Simulation summary

formula & space group & functional & result \\
\hline
Li$_{2}$SrI$_{4}$ & C2/m & DFT-HSE06 & theoretical minimum vertical gap between the valence and conduction bands 5.08 eV; theoretical band gap including spin-orbit coupling 4.76 eV; theoretical lowest direct energy gap with spin–orbit effects 4.80 eV \\
PuI2F & R3m & r2SCAN+rVV10 shifted to the HSE06 gap & ordinary refractive index at 589 nm 2.17; refractive index along the c axis at 589 nm 2.18 \\
Li$_{2}$Fe(PO$_{4}$)$_{2}$ & P$\bar{1}$ & r2SCAN+U & electron DOS mass m$_{de}$ 17 mₑ; N$_{C}$ (300 K) 1.7e+21 cm^-3; gap to the next-higher conduction band in the same spin channel 1.34 eV; m$_{h}$ 3.7 mₑ; hole DOS mass m$_{dh}$ 11 mₑ; valence band effective density of states N$_{v}$ at 300 K 9.2e+20 cm^-3 \\
Ba$_{6}$Ag$_{5}$Zn & Cmmm & DFT-r2SCAN & occupation n_5p per Ba atom 6.0; occupied Ba 5p band center relative to the Fermi level -14.34 eV; occupation n_4d per Ag atom 9.9; occupied Ag 4d band center relative to the Fermi level -4.84 eV; occupation n_3d per Zn atom 10; occupied Zn 3d band center relative to the Fermi level -7.25 eV \\
NaNiF$_{4}$ & P2$_{1}$/c & r2SCAN+U & magnetic polarization J 0.16 T \\
Br₈CsTl₂W & P2/m & r2SCAN+U+rVV10 & average QTAIM atomic volume of Cs 38.1 Å³; average QTAIM atomic volume of Tl 29.4 Å³; average QTAIM atomic volume of W 14.2 Å³; average QTAIM atomic volume of Br 36.3 Å³ \\
Li$_{2}$CdSn & Fm$\bar{3}$m & DFT-r2SCAN & mean atomic volume 18.6 Å^3/atom \\
Sc$_{3}$ZrSn$_{2}$C$_{2}$ & P3m1 & DFT-r2SCAN & imaginary part of the interband dielectric function at 0.5 eV 34; imaginary part of the interband dielectric function at 0.75 eV 23; imaginary part of the interband dielectric function at 1 eV 20; imaginary part of the interband dielectric function at 1.25 eV 18; imaginary part of the interband dielectric function at 1.5 eV 20; imaginary part of the interband dielectric function at 2 eV 19 \\
HgUO4 & Cmmm & r2SCAN+rVV10 & theoretical lowest direct energy gap with spin–orbit effects 1.73 eV \\
Sr$_{4}$BiNTe & Cmcm & r2SCAN+rVV10 & Pugh ratio (K/G) 1.54; speed of longitudinal sound waves 3.84 km/s; shear sound velocity 2.26 km/s; Debye-averaged speed of sound 2.51 km/s; Debye temperature 236 K; κ$_{min}$ 0.47 W m⁻¹ K⁻¹ \\
MnCo2Ni9 & P4/mmm & DFT-r2SCAN & Mn atomic magnetic moment μ(Mn) 3.57 μB; Co atomic magnetic moment μ(Co) 2.11 μB \\
Y3Rh8Cu & R3m & DFT-r2SCAN & occupation n_4d per Y atom 2.0; occupied Y 4d band center relative to the Fermi level -2.49 eV; occupation n_4d per Rh atom 8.3; occupied Rh 4d band center relative to the Fermi level -2.48 eV; occupation n_3d per Cu atom 9.8; occupied Cu 3d band center relative to the Fermi level -2.14 eV \\
C$_{12}$H$_{18}$N$_{6}$O & C2/c & r2SCAN+SOC & energy separation of the spin-split valence bands 0.00 meV; spin-splitting parameter α of the valence band 0.00 eV Å; conduction-band spin splitting 0.00 meV; conduction-band spin-splitting constant α 0.00 eV Å \\
Rb$_{2}$LiAl$_{3}$H$_{12}$ & R$\bar{3}$m & r2SCAN shifted to the HSE06 gap & refractive index n (λ → ∞) 1.83; ε$_{∞}$ 3.35; real refractive index (589 nm) 1.88; static electronic birefringence 0.046; birefringence (λ = 589 nm) 0.051; Abbe number 25 \\
SrCaAuAl & Amm2 & DFT-r2SCAN & ω$_{p}$ 4.33 eV; Fermi-surface rms average of v$_{F}$ 5.08 ×10⁵ m/s; ρ$_{0}$ × λ 14.5 ×10⁻¹⁶ Ω m²; minimum unscreened plasma frequency 2.65 eV; ω$_{p}$,max 5.51 eV; ρ$_{0λ}$ along the best axis 9.58 ×10⁻¹⁶ Ω m² \\
Cs3CoCl7 & P21/c & r2SCAN+U+rVV10 & effective mass of holes at 8° to the a-axis 4.8 mₑ; valence-band hole effective mass at an angle of 8° to the reciprocal axis c* 5.7 mₑ; hole eff. mass (b direction) 6.6 mₑ \\
NiCoAs$_{2}$S$_{2}$ & P2$_{1}$ & DFT-r2SCAN & occupation n_4p per As atom 3.3; occupied As 4p band center relative to the Fermi level -4.12 eV; occupation n_3p per S atom 4.5; occupied S 3p band center relative to the Fermi level -4.77 eV \\
Sr2(BO3)Br & P-3m1 & DFT-r2SCAN & first-order pressure coefficient of the electronic gap 12.3 meV/GPa; theoretical hydrostatic deformation potential of the gap (dE_g/dlnV) -0.63 eV; theoretical direct-gap volume deformation potential a$_{V}$ -0.63 eV; bulk modulus 50.7 GPa \\
La$_{3}$YO & Pm$\bar{3}$m & r2SCAN+rVV10 & La 5d projected DOS at the Fermi level (states/eV per La atom) 0.73; La 4f projected DOS at the Fermi level (states/eV per La atom) 0.078; Y 4d projected DOS at the Fermi level (states/eV per Y atom) 0.82; O 2p projected DOS at the Fermi level (states/eV per O atom) 0.023 \\
Ti$_{4}$GeAs$_{7}$ & Pm & DFT-r2SCAN & occupation n_3d per Ti atom 3.0; occupied Ti 3d band center relative to the Fermi level -2.19 eV; occupation n_4s per Ge atom 1.4; occupied Ge 4s band center relative to the Fermi level -8.69 eV; occupation n_4p per Ge atom 2.7; occupation n_4s per As atom 1.7 \\
Pb$_{3}$Ga$_{3}$Ge$_{2}$SbO$_{14}$ & P321 & DFT-r2SCAN & electron DOS mass m$_{de}$ 0.53 mₑ; N$_{C}$ (300 K) 9.6e+18 cm^-3; ΔE to next CB 1.75 eV; m$_{h}$ 2.2 mₑ; hole DOS mass m$_{dh}$ 3.0 mₑ; valence band effective density of states N$_{v}$ at 300 K 1.3e+20 cm^-3 \\
RbAgH2Br4 & I222 & r2SCAN+rVV10 & d$_{NN}$(H–Br) 1.71 Å; d$_{NN}$(Ag–Br) 2.72 Å; d$_{NN}$(Rb–Br) 3.44 Å \\
C$_{14}$H$_{14}$FeO$_{7}$ & P2$_{1}$ & r2SCAN+rVV10 & heat of formation -0.38 eV atom⁻¹ \\
Li$_{2}$CeMoF$_{8}$ & P$\bar{1}$ & r2SCAN+U shifted to the HSE06 gap & index of refraction at 589 nm along a principal axis tilted 37° from b 1.49; RI at 589 nm (41° from the c axis) 1.52; RI at 589 nm (49° from the c axis) 1.54 \\
La2Au3As3 & P63/mcm & r2SCAN+rVV10 & optical absorption per unit volume of a small spherical particle in water between 400 and 700 nm 14 μm²/μm³; optical absorption per unit volume of a small spherical particle in water between 700 and 1350 nm 2.7 μm²/μm³ \\
V$_{5}$Mn$_{4}$Pd & P4/mmm & DFT-r2SCAN & reflectance at 450 nm 50 %; reflectance at 550 nm 49 %; reflectance at 633 nm 52 %; reflectance at 650 nm 52 % \\
CaAu$_{4}$As & F$\bar{4}$3m & DFT-r2SCAN & occupation n_5d per Au atom 9.8; occupied Au 5d band center relative to the Fermi level -4.22 eV; occupation n_4s per As atom 1.9; occupied As 4s band center relative to the Fermi level -10.31 eV; occupation n_4p per As atom 4.0; occupied As 4p band center relative to the Fermi level -2.26 eV \\
RbAu$_{2}$F$_{8}$ & P$\bar{1}$ & DFT-r2SCAN & mean atomic volume 15.9 Å^3/atom \\
Rb$_{2}$MgU$_{2}$S$_{6}$ & C2/m & r2SCAN+rVV10 & heat of formation -1.71 eV atom⁻¹ \\
CeCr$_{4}$S$_{8}$ & R$\bar{3}$m & DFT-r2SCAN & magnetic moment per atom 0.46 μ_B/atom \\
Ca$_{2}$CoRu$_{3}$Si$_{4}$ & P$\bar{4}$m2 & DFT-r2SCAN & optical absorption per unit volume of a small spherical particle in water between 400 and 700 nm 18 μm²/μm³; optical absorption per unit volume of a small spherical particle in water between 700 and 1350 nm 7.1 μm²/μm³ \\
Zr$_{5}$Zn & P4/mmm & DFT-r2SCAN & heat of formation -0.06 eV atom⁻¹ \\